Computed values

We ran DFT (LDA) on CaMgSc4In6 (space group C2/m) (remark: doubtful: it includes the strain energy of another functional's geometry) and found that its ΔE<sub>mix</sub> vs. Cmmm MgSc<sub>2</sub>In<sub>3</sub> and Cmmm CaSc<sub>2</sub>In<sub>3</sub> is 13.99 meV per atom.